First-principles data

Crystal & System & Functional & Remark & Result \\
\hline
the reaction CH2CH* + O* → C2H2* + OH* on Mo(110) & - & RPBE//rev-vdW-DF2 & not checked against measurements & reaction energy for separately adsorbed reactants and products 0.00 eV \\
conversion of adsorbed Al(C$_{2}$H$_{5}$)$_{3}$F and adsorbed TiF$_{3}$ into adsorbed Al(C$_{2}$H$_{5}$)$_{2}$F and adsorbed Ti(C$_{2}$H$_{5}$)F$_{3}$ on Al-terminated Al$_{3}$Ti(110) & - & r²SCAN+rVV10//rev-vdW-DF2 & this method puts whole depositions too far uphill; may include the slab's own magnetism & reaction energy for separately adsorbed reactants and products -0.82 eV \\
reaction Co(EtCp)* + H* → Co* + EtCpH* on Si-terminated CoSi2(111) & EtCpH: 1-ethylcyclopentadiene & optB88-vdW//rev-vdW-DF2 & this method puts whole depositions too far uphill & reaction energy for separately adsorbed reactants and products 1.03 eV \\
Co (0001), bare & reaction Ru(tmm)(CO)3 → C7H5O3Ru* + H* (by C-H scission; Ru(tmm)(CO)3 = tricarbonyl(trimethylenemethane)ruthenium) at a full inhibitor layer of butanethiol (bound by BuSH → C4H9S* + ½ H2; 6.1 per nm²), less one molecule per cell,, A = 1.47 nm² per cell & rev-vdW-DF2//r²SCAN+rVV10 & not checked against measurements & reaction energy from the separated reactants to the adsorbed products 1.09 eV \\
Si(100)-(2×1), with one H on each dimer atom & reaction Si-H* + SiH2I2 → Si-SiH2I* + HI, 1.18 nm² cell & HSE06-D3(BJ)//r²SCAN+rVV10 & not checked against measurements; other bonds change too & reaction energy from the separated reactants to the adsorbed products -0.12 eV; reaction energy including product desorption, relative to the separated reactants 0.19 eV; energy required to desorb the gaseous product 0.31 eV \\
a-SiO$_{2}$ with a surface OH coverage of 4.1 per nm² & reaction O-H* + Ru(dmpd)2 → O-Ru(dmpd)* + Hdmpd (Ru(dmpd)2 = bis(2,4-dimethylpentadienyl)ruthenium), A = 1.45 nm² per cell & optB88-vdW//r²SCAN+rVV10 & not checked against measurements; one patch of a glass that a learned potential made; the slab has a lower form & reaction energy from the separated reactants to the adsorbed products -1.01 eV; reaction energy including product desorption, relative to the separated reactants 0.64 eV; overall energy change from isolated reactants to isolated products (with annealing of the surface) 0.49 eV; energy required to desorb the gaseous product 1.65 eV \\
reaction CN* → C* + N* on Si-terminated tetragonal WSi2(112) & - & rev-vdW-DF2 & not checked against measurements; the surface itself rearranges & reaction energy for separately adsorbed reactants and products -0.27 eV \\
elementary step SiCl$_{4}$* + * → SiCl$_{3}$* + Cl* on NiSi$_{2}$(111) with Si termination & - & optB88-vdW//rev-vdW-DF2 & not checked against measurements & reaction energy for separately adsorbed reactants and products -1.07 eV \\
loss of a C atom from CCHCHCCHC* to the Rh(111) surface, leaving CHCCHCHC* + C* & - & r²SCAN+rVV10//rev-vdW-DF2 & not checked against measurements; the slab's lower magnetic state isn't used & reaction energy for separately adsorbed reactants and products 0.23 eV \\
a-Ta$_{2}$O$_{5}$ with a surface OH coverage of 4.7 per nm² & reaction MoO2Br2 → MoO2Br* + Br*, A = 1.27 nm² per cell & rev-vdW-DF2//r²SCAN+rVV10 & not checked against measurements; one patch of a glass that a learned potential made; other bonds change too; the slab has a lower form & energy of the adsorbed products relative to the separated reactants, with surface annealing -1.80 eV \\
C$_{2}$H$_{5}$* dissociation to C$_{2}$H$_{4}$* + H* at the (0001) surface of ruthenium & - & rev-vdW-DF2 & not checked against measurements & reaction energy for separately adsorbed reactants and products -0.46 eV \\
reaction Ni(CH2CCH2)(Cp)* → Ni(Cp)* + CH2CCH2* on Ni-terminated δ-Ni2Si(100) (axes b < a < c) & - & RPBE//rev-vdW-DF2 & this method puts whole depositions too far uphill & reaction energy for separately adsorbed reactants and products -0.29 eV \\
the reaction NiCl2* → NiCl* + Cl* on Al/Ni-terminated NiAl(110) & - & optB88-vdW//rev-vdW-DF2 & this method puts whole depositions too far uphill & reaction energy for separately adsorbed reactants and products 0.15 eV \\
dissociation of adsorbed TiBr$_{2}$ into adsorbed TiBr and Br on the N/Ti-terminated TiN(100) surface & - & rev-vdW-DF2 & this method puts whole depositions too far uphill & reaction energy for separately adsorbed reactants and products 1.37 eV \\
SiHOC(CH$_{3}$)(CHC(CH$_{3}$)(O))* → SiOC(CH$_{3}$)(CHC(CH$_{3}$)(O))* + H* on Ni/Si-terminated NiSi(111) & - & rev-vdW-DF2 & not checked against measurements; the surface itself rearranges & reaction energy for separately adsorbed reactants and products -0.33 eV \\
a-Si$_{3}$N$_{4}$ with 4.3 NH$_{2}$/nm² and 4.3 NH/nm² & reaction N-H* + MoO2Br2 → N-MoOBr2(OH)*, A = 1.16 nm² per cell & r²SCAN+rVV10 & not checked against measurements; its edge-sharing tetrahedra may be unusually reactive; one patch of a glass that a learned potential made; the product is barely a minimum; the slab has a lower form & reaction energy from the separated reactants to the adsorbed products -0.78 eV \\
elementary step CH$_{3}$CHCHC(CH$_{3}$)O* + * → CH$_{3}$CCHC(CH$_{3}$)O* + H* on RuAl(100) with Al termination & - & rev-vdW-DF2 & not checked against measurements & reaction energy for separately adsorbed reactants and products 0.92 eV \\
loss of a C atom from COH* to the W(110) surface, leaving OH* + C* & - & RPBE//rev-vdW-DF2 & not checked against measurements & reaction energy for separately adsorbed reactants and products -0.87 eV \\
Al–ligand bond cleavage in Al(N(CH$_{3}$)$_{2}$)F$_{2}$* yielding AlF$_{2}$* + N(CH$_{3}$)$_{2}$* on the Al-terminated γ-TiAl (110) facet & - & r²SCAN+rVV10//rev-vdW-DF2 & this method puts whole depositions too far uphill; the slab's lower magnetic state isn't used & reaction energy for separately adsorbed reactants and products 0.58 eV \\
amorphous HfO2 with 6.7 OH per nm² & reaction Hf(NMe2)4 → HfC8H24N4(H)* (in which the surface's O-H bond parts, with what it took from the surface in brackets; Hf(NMe2)4 = tetrakis(dimethylamido)hafnium) at a full inhibitor layer of pyrrole (bound by pyrrole + OH* → C4H4N* + H2O; 3.3 per nm²), 1.19 nm² cell & optB88-vdW//r²SCAN+rVV10 & not checked against measurements; one patch of a glass that a learned potential made & reaction energy from the separated reactants to the adsorbed products -1.95 eV \\
the reaction H2O* + F* → HF* + OH* on Ir(111) & - & r²SCAN+rVV10//rev-vdW-DF2 & not checked against measurements & reaction energy for separately adsorbed reactants and products 0.41 eV \\
monoclinic ZrO$_{2}$($\bar{1}$11), hydroxylated (4.5 bridging OH per nm²) & reaction O-H* + SiMe3(NMe2) → O-SiMe3* + HNMe2 (SiMe3(NMe2) = (dimethylamino)trimethylsilane), A = 1.33 nm² per cell & HSE06-D3(BJ)//r²SCAN+rVV10 & not checked against measurements & reaction energy from the separated reactants to the adsorbed products -1.71 eV; reaction energy including product desorption, relative to the separated reactants -1.19 eV; energy required to desorb the gaseous product 0.52 eV \\
the reaction CN* → C* + N* on Si/Ti-terminated Ti5Si3(0001) & - & rev-vdW-DF2 & not checked against measurements; the program warned about an electronic state & reaction energy for separately adsorbed reactants and products -1.33 eV \\
elementary step HCl* → Cl* + H* over the silicon-terminated (10$\bar{1}$1) facet of hexagonal MoSi$_{2}$ & - & optB88-vdW//rev-vdW-DF2 & not checked against measurements & reaction energy for separately adsorbed reactants and products -1.52 eV \\
Cu$_{2}$O(100) with 5.6×10¹⁴ cm⁻² bridging OH (copper native oxide model) & reaction [C2H3O2]* + MoCl5 → Cl* + [C2H3O2]MoCl4* at a full inhibitor layer of acetic acid (bound by AcOH + OH* → C2H3O2* + H2O; 5.6 per nm²), A = 1.43 nm² per cell & rev-vdW-DF2//r²SCAN+rVV10 & not checked against measurements & reaction energy from the separated reactants to the adsorbed products -0.40 eV \\
otherwise H-passivated Si(001)-2×1 surface with non-rebonded SB steps & reaction Br* + H* → HBr(g) (recombinative desorption) at two neighbouring atoms of a step's edge (Ge-Br and Ge-H), A = 4.73 nm² per surface cell & HSE06-D3(BJ)//r²SCAN+rVV10 & not checked against measurements; a state with two lone dangling bonds may have a lower, spin-polarized form & ΔE$_{rxn}$ (adsorbed products, before desorption) 2.41 eV \\
a-Al$_{2}$O$_{3}$ with a surface OH coverage of 7.2 per nm² & reaction C4H10O3P* + H* → BuPO3H2 at a full inhibitor layer of butylphosphonic acid (bound by BuPO3H2 + OH* → PC4H10O3* + H2O; 5.4 per nm²), A = 1.11 nm² per cell & r²SCAN+rVV10 & this method missed its lab check on layers' densities and losses; one patch of a glass that a learned potential made; other bonds change too; the slab has a lower form & energy of reaction to the separated products 1.04 eV \\
the reaction Al(N(CH3)2)2* + IrCl(CO)3* → Al(N(CH3)2)2Cl* + Ir(CO)3* on Al/Ir-terminated IrAl(110) & - & optB88-vdW//rev-vdW-DF2 & this method puts whole depositions too far uphill & reaction energy for separately adsorbed reactants and products -0.98 eV \\
the reaction Ta(NH)* → TaN* + H* on N-terminated ε-TaN(10-11) & - & RPBE//rev-vdW-DF2 & this method puts whole depositions too far uphill & reaction energy for separately adsorbed reactants and products -0.78 eV \\
non-crystalline Si$_{2}$N$_{2}$O & reaction Si-O + H2 → Si-H + H-O of one molecule with one Si-O bond, averaged over 3 representative bonds & r²SCAN on r²SCAN+rVV10 geometries & the same calculation in r2SCAN+rVV10 missed its lab check on reaction energies; a learned potential made the glass; at some sites the attacked bond doesn't fully break & reaction energy ΔE referenced to the isolated molecule and the bare glass, negative if favorable 2.21 eV \\
H-H bond scission in adsorbed H$_{2}$ to give 2 H* on Ni(111) & - & rev-vdW-DF2 & not checked against measurements & reaction energy for separately adsorbed reactants and products -0.82 eV \\
surface reaction cyclo[CH(SiH$_{2}$)CHCHCHCH](ads) → cyclo[CH(SiH)CHCHCHCH](ads) + H(ads) on IrSi(011) (Si termination, b < a < c setting) & - & optB88-vdW//rev-vdW-DF2 & not checked against measurements & reaction energy for separately adsorbed reactants and products 0.01 eV \\